Simulation summary

- TiN [Fm-3m], step along [011] on the (100) surface, unreconstructed, one layer high, from the vicinal (5 -1 1) surface with terraces 7.4 Å wide, lowest-energy edge termination in PBEsol at midway chemical potentials, whose least coordinated atom is N with 3 neighbours, with 0.5 more N atoms per period than the crystal and its terraces would have, mean over the Ti atoms with 5 neighbours within 2.53 Å: PBEsol outward relaxation perpendicular to the vicinal surface relative to the bulk-terminated position -0.12 Å, average relative bond-length change Δd/d_bulk -3.1 %, mean energy of the filled d states (E_F set to zero) -3.70 eV